Relaxed structures from a DFT study of S on C's site next to interstitial F in SiC (P63mc)

They can include metastable forms and reference structures, such as a clean host or a free molecule. Learned potentials proposed many of the starting structures, and made any amorphous part.

A periodic cell (C199FSSi200, charge +1), relaxed in r2SCAN:
401
Lattice="15.3894 0 0 -7.6947 13.3276 0 0 0 20.1543" pbc="T T T"
Si 6.156 0.001 -0.001
Si 7.694 2.667 -0.001
Si 6.156 5.331 -0.001
Si 9.232 5.332 -0.001
Si -4.618 7.996 -0.002
Si -1.539 7.997 -0.001
Si 1.539 7.996 -0.001
Si 4.617 7.995 -0.001
Si 7.694 7.995 -0.001
Si -3.078 10.662 -0.001
Si -0.001 10.662 0
C 3.083 0 1.876
C 6.157 0.001 1.887
C 9.231 0.001 1.884
C -1.54 2.669 1.878
C 1.542 2.668 1.88
C 4.619 2.667 1.884
C 7.694 2.667 1.887
C 10.768 2.668 1.879
C 0.003 5.336 1.876
C 3.08 5.333 1.884
C 6.156 5.331 1.888
C 9.233 5.332 1.888
C 12.307 5.335 1.879
C -4.618 7.996 1.886
C -1.539 7.998 1.886
C 1.54 7.997 1.887
C 4.617 7.996 1.887
C 7.694 7.996 1.888
C -3.077 10.662 1.886
C 0 10.662 1.888
C 3.077 10.66 1.884
C 6.155 10.657 1.879
C 9.235 10.657 1.879
C -7.693 13.325 1.878
C 4.613 13.326 1.874
Si 0.003 1.779 2.502
Si 3.082 1.776 2.509
Si 6.156 1.778 2.516
Si 9.232 1.778 2.513
Si 12.305 1.777 2.495
Si 1.539 4.447 2.509
Si 4.617 4.443 2.517
Si 7.694 4.443 2.518
Si 10.772 4.444 2.513
Si -1.538 4.454 2.496
Si -3.078 7.111 2.513
Si 0 7.11 2.514
Si 3.078 7.108 2.516
Si 6.156 7.108 2.518
Si 9.234 7.108 2.517
Si -4.615 9.772 2.513
Si -1.539 9.774 2.516
Si 1.538 9.773 2.515
Si 4.616 9.772 2.513
Si 7.695 9.773 2.513
Si -6.145 12.434 2.496
Si -3.076 12.439 2.514
Si -0.001 12.439 2.515
Si 3.073 12.437 2.505
Si 6.152 12.434 2.495
C 0.001 1.778 4.396
C 3.085 1.773 4.399
C 6.158 1.777 4.412
C 9.231 1.777 4.411
C 12.3 1.774 4.384
C 4.617 4.443 4.413
C 7.695 4.443 4.414
C 10.773 4.443 4.412
C -1.539 4.467 4.38
C 1.539 4.451 4.399
C -3.078 7.113 4.409
C 0.001 7.113 4.409
C 3.078 7.11 4.412
C 6.156 7.108 4.414
C 9.234 7.109 4.414
C -4.613 9.771 4.409
C -1.538 9.774 4.412
C 1.538 9.774 4.412
C 4.615 9.772 4.411
C 7.695 9.774 4.412
C -6.135 12.427 4.38
C -3.074 12.438 4.409
C -0.001 12.439 4.412
C 3.068 12.434 4.399
C 6.147 12.431 4.384
Si 3.084 -0.001 5.029
Si 6.156 -0.001 5.033
Si 9.229 -0.001 5.029
Si -1.555 2.695 4.962
Si 1.553 2.674 5.014
Si 4.619 2.664 5.033
Si 7.693 2.666 5.034
Si 10.769 2.665 5.026
Si -3.077 5.34 5.025
Si 0.002 5.337 5.029
Si 3.077 5.334 5.033
Si 6.155 5.331 5.035
Si 9.233 5.332 5.034
Si -4.615 7.998 5.032
Si -1.538 7.999 5.033
Si 1.538 7.998 5.033
Si 4.616 7.995 5.034
Si 7.695 7.996 5.034
Si -6.148 10.659 5.025
Si -3.076 10.663 5.033
Si -0.001 10.662 5.033
Si 3.075 10.659 5.029
Si 6.153 10.66 5.026
Si -7.678 13.299 4.962
Si 4.604 13.321 4.99
C 13.785 2.73 6.817
C 7.718 13.24 6.817
C 1.595 2.698 6.878
C 4.63 2.665 6.925
C 7.695 2.665 6.926
C 10.76 2.665 6.929
C -3.083 5.348 6.921
C 0 5.338 6.92
C 3.083 5.343 6.925
C 6.157 5.332 6.927
C 9.233 5.332 6.927
C -4.615 7.998 6.924
C -1.539 8 6.925
C 1.539 8 6.924
C 4.616 7.997 6.926
C 7.695 7.996 6.927
C -6.143 10.65 6.921
C -3.075 10.661 6.925
C 0 10.662 6.925
C 3.075 10.663 6.924
C 6.148 10.652 6.929
C -4.611 13.324 6.92
C -1.536 13.326 6.924
C 1.538 13.325 6.924
C 4.611 13.325 6.892
Si 13.891 0.912 7.276
Si 1.532 0.896 7.541
Si 10.767 0.886 7.54
Si 0.003 3.545 7.541
Si 3.095 3.564 7.538
Si 12.292 3.575 7.519
Si 4.612 11.548 7.54
Si 7.703 11.524 7.519
Si 4.618 0.886 7.551
Si 7.691 0.889 7.551
Si 6.158 3.554 7.554
Si 9.225 3.556 7.554
Si -1.533 6.225 7.551
Si 1.537 6.222 7.551
Si 4.618 6.222 7.554
Si 7.693 6.219 7.554
Si 10.77 6.227 7.55
Si -3.076 8.887 7.554
Si 0 8.886 7.554
Si 3.076 8.882 7.551
Si 6.153 8.878 7.554
Si 9.239 8.879 7.55
Si 1.534 11.548 7.552
Si -4.61 11.553 7.551
Si -1.538 11.55 7.554
F -0.063 1.741 8.232
C 3.085 3.559 9.447
C 12.293 3.585 9.443
C 7.712 11.52 9.443
S 13.749 0.83 9.521
C 1.635 0.856 9.494
C 4.638 0.889 9.454
C 7.681 0.892 9.451
C 10.724 0.884 9.457
C 6.158 3.556 9.453
C 9.232 3.555 9.453
C 0.02 3.654 9.494
C -1.542 6.237 9.456
C 1.55 6.238 9.454
C 4.62 6.221 9.453
C 7.693 6.219 9.452
C 10.763 6.229 9.45
C -3.078 8.885 9.454
C 0 8.887 9.454
C 3.074 8.872 9.451
C 6.155 8.884 9.453
C 9.237 8.873 9.45
C -4.604 11.54 9.456
C -1.538 11.55 9.454
C 1.531 11.546 9.455
C 4.589 11.511 9.457
Si 1.561 2.679 10.095
Si 4.622 2.667 10.075
Si 7.689 2.668 10.078
Si 10.759 2.674 10.086
Si 3.081 5.335 10.075
Si 6.155 5.331 10.076
Si 9.229 5.334 10.077
Si -3.092 5.373 10.077
Si 0.015 5.402 10.106
Si -4.615 7.998 10.078
Si -1.541 8.008 10.08
Si 1.537 8 10.079
Si 4.616 7.991 10.078
Si 7.695 7.992 10.077
Si -6.127 10.63 10.077
Si 3.045 10.621 10.083
Si 6.156 10.646 10.086
Si -3.07 10.655 10.08
Si -0.008 10.658 10.08
Si -4.549 13.306 10.106
Si -1.537 13.325 10.079
Si 1.487 13.32 10.083
Si -1.538 2.943 10.177
Si -7.454 13.191 10.177
Si 4.336 13.166 10.215
C -1.543 2.685 12.003
C 1.546 2.67 11.978
C 4.618 2.665 11.966
C 7.693 2.665 11.967
C 10.768 2.667 11.969
C -3.08 5.338 11.97
C 3.078 5.333 11.966
C 6.155 5.331 11.966
C 9.233 5.332 11.966
C 0.001 5.352 11.992
C -4.617 7.997 11.967
C -1.539 8 11.971
C 1.538 7.999 11.97
C 4.616 7.996 11.967
C 7.694 7.996 11.966
C -6.151 10.658 11.97
C -3.075 10.66 11.971
C -0.002 10.661 11.971
C 3.069 10.656 11.975
C 6.154 10.658 11.969
C -7.68 13.314 12.003
C -4.598 13.318 11.992
C -1.538 13.326 11.97
C 1.529 13.324 11.975
C 4.58 13.306 12.031
Si 0.016 1.787 12.612
Si 3.088 1.775 12.609
Si 6.155 1.776 12.601
Si 9.224 1.776 12.605
Si 12.291 1.785 12.619
Si 4.617 4.443 12.599
Si 7.693 4.443 12.599
Si 10.768 4.45 12.603
Si -1.539 4.479 12.636
Si 1.542 4.453 12.609
Si -3.079 7.116 12.604
Si 0 7.123 12.616
Si 3.077 7.108 12.601
Si 6.155 7.106 12.599
Si 9.233 7.108 12.599
Si -4.61 9.769 12.604
Si -1.54 9.773 12.605
Si 1.53 9.768 12.608
Si 4.611 9.766 12.605
Si 7.698 9.767 12.603
Si -6.124 12.422 12.636
Si -3.065 12.432 12.616
Si -0.01 12.435 12.608
Si 6.152 12.418 12.619
Si 3.038 12.416 12.652
C -0.001 1.777 14.496
C 3.079 1.776 14.499
C 6.155 1.776 14.494
C 9.232 1.775 14.496
C 12.309 1.777 14.5
C -1.54 4.45 14.512
C 1.539 4.445 14.499
C 4.616 4.443 14.493
C 7.694 4.442 14.492
C 10.772 4.443 14.494
C -3.078 7.11 14.497
C -0.001 7.114 14.505
C 3.077 7.109 14.494
C 6.155 7.108 14.492
C 9.233 7.108 14.492
C -4.616 9.773 14.497
C -1.539 9.774 14.498
C 1.536 9.772 14.499
C 4.614 9.774 14.496
C 7.695 9.773 14.494
C -6.15 12.435 14.512
C -3.073 12.436 14.505
C -0.003 12.438 14.499
C 3.065 12.432 14.523
C 6.154 12.438 14.5
Si 0.001 -0.001 15.125
Si 3.085 0 15.128
Si 6.156 0.001 15.125
Si 9.223 0.001 15.132
Si -1.54 2.668 15.125
Si 1.543 2.668 15.122
Si 4.619 2.667 15.12
Si 7.692 2.667 15.119
Si 10.767 2.668 15.123
Si 0.004 5.338 15.128
Si 3.08 5.332 15.12
Si 6.155 5.331 15.117
Si 9.231 5.332 15.118
Si 12.306 5.337 15.127
Si -4.618 7.996 15.12
Si -1.54 7.999 15.125
Si 1.539 7.997 15.125
Si 4.616 7.994 15.119
Si 7.694 7.994 15.118
Si -3.076 10.66 15.125
Si -0.002 10.661 15.124
Si 3.073 10.653 15.132
Si 6.155 10.657 15.123
Si 9.236 10.655 15.127
Si 4.612 13.325 15.128
C 0 0 17.006
C 3.08 0 17.01
C 6.156 0.001 17.009
C 9.23 0.001 17.013
C 12.31 0 17.008
C -1.539 2.666 17.006
C 1.539 2.666 17.006
C 4.618 2.666 17.005
C 7.694 2.666 17.005
C 10.771 2.666 17.006
C -3.08 5.333 17.009
C 0.001 5.333 17.01
C 3.079 5.332 17.005
C 6.156 5.331 17.004
C 9.232 5.332 17.004
C -4.618 7.996 17.006
C -1.54 7.998 17.009
C 1.54 7.997 17.009
C 4.617 7.996 17.005
C 7.694 7.996 17.004
C -6.156 10.66 17.009
C -3.078 10.661 17.009
C -0.001 10.662 17.009
C 3.077 10.659 17.013
C 6.155 10.661 17.006
Si 1.54 0.889 17.637
Si 4.619 0.89 17.638
Si 7.692 0.891 17.641
Si 10.77 0.89 17.638
Si 13.85 0.889 17.637
Si 0.001 3.555 17.637
Si 3.079 3.555 17.636
Si 6.156 3.556 17.636
Si 9.231 3.556 17.636
Si 12.31 3.555 17.636
Si -1.54 6.221 17.638
Si 1.541 6.221 17.638
Si 4.618 6.219 17.636
Si 7.694 6.219 17.636
Si 10.77 6.221 17.637
Si -3.079 8.885 17.639
Si 0 8.885 17.64
Si 3.078 8.882 17.641
Si 6.156 8.882 17.636
Si 9.233 8.882 17.637
Si -4.616 11.549 17.638
Si 1.537 11.55 17.641
Si 4.616 11.548 17.638
Si 7.695 11.549 17.636
Si -1.539 11.551 17.64
C 1.54 0.889 19.527
C 4.619 0.89 19.529
C 7.694 0.89 19.532
C 10.771 0.89 19.528
C 13.85 0.889 19.527
C 0 3.555 19.527
C 3.079 3.555 19.528
C 6.156 3.555 19.529
C 9.232 3.556 19.528
C 12.31 3.555 19.527
C -1.54 6.221 19.529
C 1.541 6.221 19.529
C 4.618 6.22 19.529
C 7.694 6.22 19.53
C 10.77 6.22 19.529
C -3.079 8.885 19.532
C 0 8.885 19.532
C 3.079 8.884 19.532
C 6.156 8.883 19.528
C 9.233 8.883 19.529
C -4.617 11.55 19.529
C 4.617 11.549 19.528
C 7.695 11.549 19.527
C -1.539 11.551 19.532
C 1.538 11.551 19.532
Si 0.001 0 20.147
Si 3.081 0.001 20.147
Si 12.31 -0.001 20.144
Si -1.539 2.667 20.147
Si 1.541 2.667 20.149
Si 10.77 2.668 20.148
Si 0.002 5.334 20.147
Si 12.309 5.333 20.148
Si 6.156 10.659 20.148
Si 9.234 10.659 20.148
Si 9.232 0.001 20.151
Si 4.618 2.667 20.152
Si 3.08 5.332 20.152
Si 3.078 10.66 20.151

A periodic cell (C199FSSi200, net moment 1 μB), relaxed in r2SCAN:
401
Lattice="15.3894 0 0 -7.6947 13.3276 0 0 0 20.1543" pbc="T T T"
Si 6.156 0 -0.001
Si 9.233 0 -0.001
Si 7.694 2.667 -0.002
Si 6.157 5.332 -0.001
Si 9.232 5.332 -0.001
Si 4.618 7.997 -0.001
Si 7.694 7.997 0
Si 10.771 7.997 -0.001
Si -3.079 10.662 0
Si 0 10.662 0
Si 3.078 10.662 0
Si 6.156 10.661 -0.002
Si 9.233 10.661 -0.002
C 6.156 0 1.886
C 9.233 0 1.886
C 1.541 2.666 1.879
C 4.621 2.667 1.879
C 7.694 2.667 1.886
C 10.767 2.667 1.879
C 13.847 2.666 1.879
C 0 5.336 1.874
C 3.082 5.334 1.879
C 6.157 5.332 1.887
C 9.232 5.332 1.887
C 12.307 5.334 1.879
C -4.618 7.997 1.887
C -1.541 7.998 1.884
C 1.54 7.998 1.884
C 4.618 7.997 1.887
C 7.694 7.997 1.889
C -6.156 10.66 1.885
C -3.078 10.661 1.887
C 0 10.662 1.887
C 3.078 10.661 1.887
C 6.155 10.66 1.885
C -4.615 13.324 1.877
C 4.614 13.324 1.877
C 7.694 13.325 1.881
Si 0 1.775 2.506
Si 3.086 1.772 2.499
Si 6.157 1.777 2.514
Si 9.232 1.777 2.514
Si 12.302 1.772 2.499
Si -1.541 4.449 2.498
Si 1.541 4.449 2.498
Si 4.618 4.442 2.513
Si 7.694 4.443 2.518
Si 10.771 4.442 2.513
Si -3.079 7.11 2.515
Si 0 7.113 2.507
Si 3.079 7.11 2.515
Si 6.156 7.109 2.519
Si 9.233 7.109 2.519
Si -4.617 9.774 2.518
Si -1.54 9.774 2.517
Si 1.539 9.774 2.517
Si 4.617 9.774 2.518
Si 7.694 9.774 2.519
Si -6.153 12.437 2.511
Si -3.077 12.438 2.515
Si 0 12.439 2.517
Si 3.076 12.438 2.515
Si 6.152 12.437 2.511
C 0 1.778 4.398
C 3.097 1.766 4.382
C 6.16 1.775 4.409
C 9.229 1.775 4.409
C 12.292 1.766 4.382
C 4.618 4.441 4.41
C 7.694 4.442 4.413
C 10.771 4.441 4.41
C -1.542 4.455 4.384
C 1.542 4.455 4.384
C -3.079 7.111 4.41
C 0 7.119 4.4
C 3.079 7.111 4.41
C 6.155 7.109 4.415
C 9.233 7.109 4.415
C -4.616 9.773 4.413
C -1.539 9.775 4.411
C 1.538 9.775 4.411
C 4.615 9.773 4.413
C 7.694 9.774 4.414
C -6.15 12.436 4.401
C -3.075 12.437 4.41
C 0 12.439 4.41
C 3.074 12.437 4.41
C 6.149 12.436 4.401
Si 1.57 2.668 4.971
Si 4.623 2.661 5.028
Si 7.694 2.664 5.034
Si 10.766 2.661 5.028
Si 13.819 2.668 4.971
Si -3.08 5.335 5.026
Si 0 5.344 5
Si 3.08 5.335 5.026
Si 6.156 5.331 5.036
Si 9.233 5.331 5.036
Si -4.617 7.998 5.037
Si -1.54 8.001 5.033
Si 1.539 8.001 5.033
Si 4.616 7.998 5.037
Si 7.694 7.998 5.038
Si -6.153 10.662 5.036
Si -3.077 10.662 5.036
Si 0 10.664 5.033
Si 3.076 10.662 5.036
Si 6.153 10.662 5.036
Si -4.614 13.324 5.033
Si -1.538 13.326 5.035
Si 1.538 13.326 5.035
Si 4.613 13.324 5.033
Si 7.694 13.314 5.02
C 1.626 2.694 6.822
C 13.763 2.694 6.822
C 4.634 2.662 6.921
C 7.694 2.664 6.924
C 10.755 2.662 6.921
C 0 5.338 6.895
C 3.087 5.342 6.921
C 6.157 5.331 6.926
C 9.232 5.331 6.926
C 12.302 5.342 6.921
C -4.616 7.998 6.928
C -1.537 7.999 6.922
C 1.537 7.999 6.922
C 4.615 7.998 6.928
C 7.694 7.996 6.928
C -6.149 10.653 6.926
C -3.075 10.661 6.925
C 0 10.665 6.921
C 3.074 10.661 6.925
C 6.148 10.653 6.926
C -4.612 13.325 6.922
C -1.536 13.326 6.925
C 1.536 13.326 6.925
C 4.611 13.325 6.922
C 7.694 13.268 6.883
Si 0 3.51 7.316
Si 1.529 0.897 7.547
Si 13.86 0.897 7.547
Si 3.105 3.563 7.523
Si 12.284 3.563 7.523
Si -1.543 6.223 7.545
Si 1.543 6.223 7.545
Si 7.694 11.534 7.542
Si 4.618 0.882 7.554
Si 7.694 0.886 7.556
Si 10.771 0.882 7.554
Si 6.163 3.553 7.553
Si 9.226 3.553 7.553
Si 4.621 6.226 7.556
Si 7.694 6.221 7.556
Si 10.768 6.226 7.556
Si -3.077 8.887 7.561
Si 0 8.892 7.554
Si 3.076 8.887 7.561
Si 6.153 8.883 7.557
Si 9.236 8.883 7.557
Si -4.614 11.552 7.555
Si -1.538 11.55 7.556
Si 1.537 11.55 7.556
Si 4.613 11.552 7.555
F 0 1.871 8.238
C 3.114 3.553 9.444
C 12.275 3.553 9.444
C -1.587 6.258 9.44
C 1.586 6.258 9.44
C 0 8.907 9.446
C 7.694 11.542 9.448
C 1.612 0.824 9.494
C 13.777 0.824 9.494
C 4.633 0.883 9.457
C 7.694 0.889 9.454
C 10.756 0.883 9.457
C 6.167 3.557 9.451
C 9.222 3.557 9.451
C 4.622 6.221 9.453
C 7.694 6.221 9.453
C 10.767 6.221 9.454
C -3.08 8.894 9.457
C 3.079 8.894 9.457
C 6.155 8.882 9.454
C 9.234 8.882 9.454
C -4.607 11.534 9.455
C 4.606 11.534 9.455
C -1.538 11.552 9.454
C 1.538 11.552 9.454
S 0 3.73 9.558
Si 4.653 2.658 10.079
Si 7.694 2.664 10.078
Si 10.736 2.658 10.079
Si 3.09 5.339 10.081
Si 6.159 5.335 10.077
Si 9.23 5.335 10.077
Si 12.299 5.339 10.081
Si -4.615 8 10.078
Si -1.533 8.024 10.095
Si 1.532 8.024 10.095
Si 4.615 8 10.078
Si 7.694 7.997 10.076
Si -6.154 10.658 10.075
Si -3.074 10.658 10.079
Si 0 10.67 10.078
Si 3.073 10.658 10.079
Si 6.153 10.658 10.075
Si -4.567 13.284 10.106
Si -1.53 13.323 10.08
Si 1.529 13.323 10.08
Si 4.566 13.284 10.106
Si 7.694 13.306 10.094
Si 1.762 2.537 10.175
Si 13.627 2.537 10.175
Si 0 5.798 10.269
C 6.159 -0.001 11.972
C 9.23 -0.001 11.972
C 1.561 2.655 12.006
C 4.624 2.664 11.971
C 7.694 2.665 11.968
C 10.765 2.664 11.971
C 13.828 2.655 12.006
C -3.078 5.333 11.969
C 3.078 5.333 11.969
C 6.156 5.331 11.967
C 9.233 5.331 11.967
C -1.555 8.014 11.985
C 1.554 8.014 11.985
C 4.619 7.997 11.967
C 7.694 7.996 11.966
C 10.77 7.997 11.967
C -6.155 10.661 11.967
C -3.077 10.665 11.971
C 0 10.663 11.972
C 3.076 10.665 11.971
C 6.154 10.661 11.967
C -4.599 13.315 11.992
C 4.598 13.315 11.992
C 7.694 13.321 11.979
C 0 5.348 12.056
Si 0 1.765 12.609
Si 3.107 1.759 12.63
Si 6.162 1.774 12.603
Si 9.227 1.774 12.603
Si 12.282 1.759 12.63
Si -1.547 4.449 12.621
Si 1.546 4.449 12.621
Si 4.621 4.443 12.6
Si 7.694 4.442 12.598
Si 10.768 4.443 12.6
Si -3.081 7.118 12.605
Si 0 7.148 12.608
Si 3.081 7.118 12.605
Si 6.156 7.109 12.596
Si 9.233 7.109 12.596
Si -4.614 9.773 12.598
Si -1.544 9.78 12.608
Si 1.544 9.78 12.608
Si 4.613 9.773 12.598
Si 7.694 9.773 12.597
Si -6.149 12.432 12.606
Si -3.067 12.432 12.613
Si 0 12.437 12.602
Si 3.066 12.432 12.613
Si 6.149 12.432 12.606
C 0 1.778 14.497
C 3.085 1.773 14.511
C 6.157 1.776 14.497
C 9.232 1.776 14.497
C 12.304 1.773 14.511
C -1.544 4.443 14.506
C 1.543 4.443 14.506
C 4.618 4.442 14.495
C 7.694 4.442 14.493
C 10.771 4.442 14.495
C -3.078 7.108 14.499
C 0 7.123 14.509
C 3.078 7.108 14.499
C 6.156 7.108 14.492
C 9.233 7.108 14.492
C -4.616 9.774 14.495
C -1.539 9.778 14.502
C 1.538 9.778 14.502
C 4.615 9.774 14.495
C 7.694 9.774 14.493
C -6.154 12.438 14.499
C -3.073 12.436 14.505
C 0 12.44 14.498
C 3.072 12.436 14.505
C 6.154 12.438 14.499
Si 6.158 -0.001 15.123
Si 9.231 -0.001 15.123
Si 1.541 2.666 15.124
Si 4.623 2.667 15.124
Si 7.694 2.666 15.119
Si 10.766 2.667 15.124
Si 13.848 2.666 15.124
Si 0 5.34 15.119
Si 3.082 5.333 15.123
Si 6.157 5.332 15.116
Si 9.232 5.332 15.116
Si 12.307 5.333 15.123
Si -4.617 7.997 15.117
Si -1.539 8.001 15.124
Si 1.539 8.001 15.124
Si 4.617 7.997 15.117
Si 7.694 7.996 15.115
Si -6.156 10.659 15.118
Si -3.077 10.661 15.123
Si 0 10.664 15.123
Si 3.076 10.661 15.123
Si 6.155 10.659 15.118
Si -4.613 13.322 15.126
Si 4.612 13.322 15.126
Si 7.694 13.324 15.12
C 0 0 17.006
C 6.157 0 17.009
C 9.232 0 17.009
C -1.54 2.665 17.008
C 1.539 2.665 17.008
C 4.619 2.666 17.009
C 7.694 2.666 17.006
C 10.77 2.666 17.009
C 0 5.333 17.007
C 3.08 5.332 17.009
C 6.156 5.332 17.004
C 9.233 5.332 17.004
C 12.309 5.332 17.009
C -4.618 7.997 17.006
C -1.541 7.999 17.011
C 1.541 7.999 17.011
C 4.618 7.997 17.006
C 7.694 7.997 17.004
C -6.156 10.661 17.006
C -3.079 10.661 17.01
C 0 10.663 17.01
C 3.078 10.661 17.01
C 6.156 10.661 17.006
C -4.616 13.326 17.01
C 4.616 13.326 17.01
Si 1.539 0.887 17.636
Si 4.618 0.888 17.637
Si 7.694 0.889 17.638
Si 10.771 0.888 17.637
Si 13.85 0.887 17.636
Si 0 3.555 17.635
Si 3.079 3.555 17.636
Si 6.157 3.556 17.636
Si 9.232 3.556 17.636
Si 12.31 3.555 17.636
Si -1.54 6.222 17.636
Si 1.54 6.222 17.636
Si 4.619 6.221 17.636
Si 7.694 6.221 17.635
Si 10.77 6.221 17.636
Si -3.08 8.885 17.639
Si 0 8.886 17.638
Si 3.079 8.885 17.639
Si 6.156 8.884 17.636
Si 9.233 8.884 17.636
Si -4.617 11.548 17.638
Si 4.617 11.548 17.638
Si 7.694 11.549 17.635
Si -1.539 11.55 17.639
Si 1.539 11.55 17.639
C 1.539 0.888 19.528
C 4.618 0.889 19.529
C 7.694 0.89 19.532
C 10.771 0.889 19.529
C 13.85 0.888 19.528
C 0 3.555 19.527
C 3.079 3.555 19.528
C 6.157 3.556 19.529
C 9.232 3.556 19.529
C 12.31 3.555 19.528
C -1.541 6.221 19.528
C 1.54 6.221 19.528
C 4.619 6.221 19.529
C 7.694 6.221 19.53
C 10.77 6.221 19.529
C -3.08 8.885 19.532
C 0 8.886 19.532
C 3.079 8.885 19.532
C 6.156 8.884 19.53
C 9.232 8.884 19.53
C -4.618 11.548 19.529
C 4.617 11.548 19.529
C 7.694 11.549 19.529
C -1.54 11.551 19.532
C 1.539 11.551 19.532
Si -1.54 2.665 20.148
Si 1.539 2.665 20.148
Si 4.619 2.667 20.148
Si 10.77 2.667 20.148
Si 0 5.334 20.145
Si 3.08 5.333 20.148
Si 12.309 5.333 20.148
Si -4.616 13.325 20.148
Si 4.616 13.325 20.148
Si -1.541 7.997 20.151
Si 1.54 7.997 20.151
Si -7.695 13.326 20.15
